Simulation summary

- L12 Fe3Ga (Pm-3m), +1% uniaxial deformation along [110]: DFT-r2SCAN magnetic moment 1.82 Bohr magnetons per atom
- SrRuFeO6 (P-31c), (0001) plane strained biaxially by -3%: DFT-PBEsol (remark: doubtful) magnetic moment 0.00 Bohr magnetons per atom
- TmCsTe2 (R-3m), constrained to the TmTlTe2 lattice: HSEsol magnetic moment 0.50 Bohr magnetons per atom
- Mn4N3 (I4/mmm): DFT-r2SCAN magnetic moment 1.66 Bohr magnetons per atom
- MgNi2O5 (Cmcm), ferromagnetic (110) planes stacked antiferromagnetically: vdW-DF magnetic moment 0.00 Bohr magnetons per atom
- HfFe4Al8 (I4/mmm), 5 GPa: WC magnetic moment 0.35 Bohr magnetons per atom
- Cr3Ru (Pm-3n), constrained to the Cr3Co lattice: OFR2 magnetic moment 0.00 Bohr magnetons per atom
- Sr2Mn2OSe2F2 (I4/mmm), ferromagnetic (101) planes stacked antiferromagnetically: PBEsol+U magnetic moment 0.00 Bohr magnetons per atom